Computed values

Q: What does r²SCAN+rVV10 give for orthorhombic Ag3Cl8Pt (No. 21)?
A: The Ag 4d electron count per atom (filled states) is 9.8, the occupied Ag 4d band centre relative to E_F is -2.50 eV, the Pt 5d electron count per atom (filled states) is 8.0, the occupied Pt 5d band centre relative to E_F is -4.61 eV, the Cl 3p electron count per atom (filled states) is 5.4 and the occupied Cl 3p band centre relative to E_F is -3.06 eV.

Q: What does DFT-r2SCAN give for monoclinic CuFePd (No. 11)?
A: The Drude plasma energy ħΩ_p is 5.56 eV, the root mean square (RMS) electron velocity on the Fermi surface is 5.95 ×10⁵ m/s, the resistivity–mean free path product (ρλ) is 12.2 ×10⁻¹⁶ Ω m², the lowest free-carrier plasma energy is 5.43 eV, the largest principal value of ω_p is 5.81 eV and the figure of merit ρλ along the optimal transport axis is 11.5 ×10⁻¹⁶ Ω m².

Task: estimate the DFT-r2SCAN result for PbCdGeO5 (C2/c).
Answer: energy separation between the two highest valence bands 0.03 eV

Task: estimate the DFT-r2SCAN result for tetragonal Al4MnPt3Y2 (No. 115).
Answer: Y-4d N(E_F) per eV per Y atom 0.79, Mn-3d N(E_F) per eV per Mn atom 0.51, Pt-5d N(E_F) per eV per Pt atom 0.23 and Al-3p N(E_F) per eV per Al atom 0.46

Task: estimate the DFT-r2SCAN result for orthorhombic Ga5LaPd2 (No. 71).
Answer: Bader volume averaged over La sites 22.9 Å^3, Bader volume averaged over Pd sites 20.6 Å^3 and Bader volume averaged over Ga sites 16.7 Å^3

Task: estimate the DFT-r2SCAN result for rhombohedral Mn4S8Sn (No. 166).
Answer: volume dependence of the magnetic moment, ∂ln m/∂ln V 0.36 and bulk modulus 39.0 GPa

Q: What does DFT-r2SCAN give for cubic AgOSc3 (No. 221)?
A: The Sc 3d electron count per atom (filled states) is 1.8, the occupied Sc 3d band centre relative to E_F is -1.52 eV, the Ag 4d electron count per atom (filled states) is 9.7, the occupied Ag 4d band centre relative to E_F is -4.74 eV, the O 2p electron count per atom (filled states) is 4.9 and the occupied O 2p band centre relative to E_F is -6.86 eV.

Q: What does DFT-r2SCAN give for Y4CuIn3 (P4/mmm)?
A: The average Bader charge of Y is 1.44 e, the average Bader charge of Cu is -1.56 e and the average Bader charge of In is -1.39 e.

Q: What does DFT-r2SCAN give for SrWO2N (P1)?
A: The compression modulus is 204 GPa.

Task: estimate the DFT-r2SCAN result for monoclinic CaIrZn (No. 12).
Answer: Ir 5d electron count per atom (filled states) 8.6, occupied Ir 5d band centre relative to E_F -2.39 eV, Zn 3d electron count per atom (filled states) 10 and occupied Zn 3d band centre relative to E_F -7.09 eV

Task: estimate the DFT-r2SCAN result for Cr12BP3 (P1).
Answer: Cr 3d electron count per atom (filled states) 5.1, occupied Cr 3d band centre relative to E_F -2.32 eV, B 2p electron count per atom (filled states) 2.8, occupied B 2p band centre relative to E_F -3.41 eV, P 3p electron count per atom (filled states) 3.7 and occupied P 3p band centre relative to E_F -5.30 eV

Q: What does DFT-r2SCAN give for monoclinic Ag6Se2Te (No. 15)?
A: The formation enthalpy is -0.08 eV/atom.

Task: estimate the r²SCAN+rVV10 result for rhombohedral AsLa8Sb4Se3 (No. 166).
Answer: average Bader charge of La 1.59 e, average Bader charge of Sb -1.65 e, average Bader charge of As -1.77 e and average Bader charge of Se -1.45 e

Q: What does r²SCAN+rVV10 give for monoclinic AsBaSe2 (No. 5)?
A: The conduction-band effective mass at 3° from the a axis is 0.26 m₀, the effective mass of electrons along the crystallographic b axis is 0.37 m₀ and the m_e* at 3° from the ab-plane normal is 1.5 m₀.

Q: What does DFT-r2SCAN give for Nb3N2 (R-3c)?
A: The Bader volume averaged over Nb sites is 14.2 Å^3 and the Bader volume averaged over N sites is 9.8 Å^3.

Task: estimate the DFT-r2SCAN result for EuNb2O6 (Pnma).
Answer: formation enthalpy -3.13 eV/atom

Task: estimate the DFT-r2SCAN result for monoclinic BaLaN4Re (No. 11).
Answer: EFG V_zz (Ba) -7.82 ×10²¹ V/m², Ba quadrupolar asymmetry parameter η_Q 0.12, Ba NQCC (absolute value) 44.6 MHz, highest zero-field quadrupole resonance frequency of the Ba nuclei 22.4 MHz, EFG V_zz (La) 11.5 ×10²¹ V/m² and La quadrupolar asymmetry parameter η_Q 0.66

Task: estimate the r²SCAN shifted to the HSE06 gap + SOC result for orthorhombic HgPbRb2 (No. 63).
Answer: computed blueshift of the absorption onset from the bandgap 0.18 eV, direct absorption edge (α = 10 μm⁻¹) 1.30 eV, 589 nm absorption coefficient due to k-conserving transitions 70 per μm and maximum theoretical PV efficiency for a 0.5-micrometer-thick absorber (direct absorption only) 16.0 %

Q: What does DFT-r2SCAN give for YPt2Ge2 (P4/nmm)?
A: The Y 4d electron count per atom (filled states) is 2.0, the occupied Y 4d band centre relative to E_F is -2.77 eV, the Pt 5d electron count per atom (filled states) is 9.0, the occupied Pt 5d band centre relative to E_F is -4.17 eV, the Ge 4s electron count per atom (filled states) is 1.4 and the occupied Ge 4s band centre relative to E_F is -9.63 eV.

Task: estimate the DFT-r2SCAN result for orthorhombic As2CoNb (No. 62).
Answer: Nb-4d N(E_F) per eV per Nb atom 0.70, Co-3d N(E_F) per eV per Co atom 0.92, As-4s N(E_F) per eV per As atom 0.013 and As-4p N(E_F) per eV per As atom 0.15

Q: What does r²SCAN+rVV10 give for monoclinic As2K3S8Sm (No. 15)?
A: The electron m* at 8° relative to [101] is 0.82 m₀, the electron m* at 3° relative to [10−1] is 1.0 m₀ and the effective mass of electrons along the crystallographic b axis is 1.4 m₀.

Task: estimate the DFT-r2SCAN result for hexagonal Ru7W (No. 187).
Answer: absorptive part of the interband relative permittivity at 0.5 eV 144, absorptive part of the interband relative permittivity at 0.75 eV 69, absorptive part of the interband relative permittivity at 1 eV 49, absorptive part of the interband relative permittivity at 1.25 eV 44, absorptive part of the interband relative permittivity at 1.5 eV 45 and absorptive part of the interband relative permittivity at 2 eV 48

Task: estimate the DFT-HSE06 result for monoclinic B2CrF8 (No. 15).
Answer: largest sphere-integrated Cr moment magnitude 3.21 μ_B

Q: What does DFT-r2SCAN give for tetragonal BPd2Rh4Sn2 (No. 139)?
A: The absorptive part of the interband relative permittivity at 0.5 eV is 30, the absorptive part of the interband relative permittivity at 0.75 eV is 33, the absorptive part of the interband relative permittivity at 1 eV is 56, the absorptive part of the interband relative permittivity at 1.25 eV is 76, the absorptive part of the interband relative permittivity at 1.5 eV is 41 and the absorptive part of the interband relative permittivity at 2 eV is 24.